Formula	Symmetry	Case	Functional	Remark	Result
Fr2Rb4I5Br	C2/m	-	hybrid DFT (HSE06)	doubtful: it includes the strain energy of another functional's geometry	ΔE_mix vs. P-3m1 FrRb2Br3 and P-3m1 FrRb2I3 4.439 meV per atom
Mg2CdZnO4	R-3m	+3% uniaxial strain along [0001], other dimensions held	LDA+U	-	computed direct band gap 1.724 eV
HgP2	P63/mmc	-	BEEF-vdW	doubtful: it relaxed to a cell whose proportions differ from the given one's by over 8%; without LO-TO splitting	highest-frequency Γ mode without LO–TO splitting 517 cm^-1
A15 V3Ge	Pm-3n	-	DFT (PBEsol)	-	density of states within about 0.4 eV of the Fermi energy 1.276 states/eV per atom; highest Γ-point phonon frequency of the simulation cell 278.9 cm^-1
Mg3Mn2HgSe6	P3m1	-	hybrid DFT (HSE06)	not the ground state	density 4.416 g/cm³; average nearest-neighbor distance 2.585 angstrom; cell length a 4.256 angstrom; c-axis length 20.55 angstrom; mean Se-site bond distance (CN = 4) 2.594 angstrom
Fe3In	Pm-3m	-	DFT (PBEsol)	without LO-TO splitting	highest-frequency Γ mode without LO–TO splitting 271 cm^-1
LaAlGe	I41md	-	PET-OMAD-S (machine-learned potential)	-	isotropic shear modulus μ (Hill approximation) 40.97 GPa; E_Hill 103.6 GPa; stiffness matrix element C11 106.2 GPa; stiffness matrix element C12 50.23 GPa; stiffness matrix element C13 53.40 GPa; stiffness matrix element C33 139.1 GPa
HfTe2	P63mc	at 1.5 GPa	N12	-	density of states within about 0.2 eV of the Fermi energy 0.316 states/eV per atom
Hf2TiSiC4	P3m1	-	MACE-MPA-0+D3(BJ) (machine-learned potential)	doubtful: it relaxed to a cell whose proportions differ from the given one's by over 8%; without LO-TO splitting	highest-frequency Γ mode without LO–TO splitting 684 cm^-1
V2RhSi2	P4/mbm	on the lattice of Ti2RhSi2	r²SCAN+D3(BJ)-ATM	-	total magnetic moment per atom 0.59 μB/atom
Cs2CoS2F	P-3m1	-	PET-OMAD-S (machine-learned potential)	-	isotropic shear modulus μ (Hill approximation) 29.40 GPa; E_Hill 75.11 GPa; stiffness matrix element C11 102.4 GPa; stiffness matrix element C12 35.96 GPa; stiffness matrix element C13 31.64 GPa; stiffness matrix element C33 103.0 GPa
Rb4HCl3	Cmmm	-	DFT (r2SCAN)	without LO-TO splitting	highest-frequency Γ mode without LO–TO splitting 480 cm^-1
ordered Mg1.5Zn0.5Cu	Cmmm	constrained to the Mg3Au2Zn lattice	DFT (r2SCAN)	-	computed band gap 0.00 eV
ZrNbGe2Sb2	P4mm	-	PET-MAD-S 1.6 (machine-learned potential)	-	incompressibility 97 GPa
MgZn2Se3	Cmc21	-	SevenNet-l3i5 (machine-learned potential)	-	formation energy from the elements -0.88 eV per atom
ScPt2Zn	I4/mmm	-	HISS	-	min. optical phonon freq. at Γ (imag. as negative) 104.4 cm^-1
NiCoGa2	P4/mmm	-	hybrid DFT (HSE06)	-	computed band gap 0.00 eV
SrYNO	P4/mmm	constrained to the CaYNO lattice	hybrid DFT (HSE06)	-	average nearest-neighbor distance 2.417 angstrom; mean Sr-site bond distance (CN = 6) 2.423 angstrom
FePt5	Cmmm	-	r²SCAN+rVV10	-	volume per atom 14.7 A^3/atom
Ge5SSe3Te	R3m	-	PET-OMAD-S (machine-learned potential)	-	volume per atom 22.3 A^3/atom
SrZn	R-3m	-	DFT (r2SCAN)	-	density 3.684 g/cm³; average nearest-neighbor distance 2.950 angstrom; cell length a 4.488 angstrom; c-axis length 23.72 angstrom; mean Zn-site bond distance (CN = 3) 2.591 angstrom
CuGa3As2Te2	P-4m2	+1% isotropic strain within the (110) plane	HISS	-	volume per atom 25.0 A^3/atom
Y2Ge2O7	C2/m	+2% isotropic strain within the (001) plane	DFT (r2SCAN)	doubtful: two programs disagree under PBEsol	min. optical phonon freq. at Γ (imag. as negative) 37.16 cm^-1
Ag3CuAl2	P3m1	-	PET-OMat-S (machine-learned potential)	-	stiffness matrix element C44 21.45 GPa; isotropic Poisson ratio (VRH) 0.364; polycrystalline P-wave velocity 4.160 km/s; transverse wave speed cT in a polycrystalline solid 1.921 km/s; Debye characteristic temperature from elastic data 253.7 K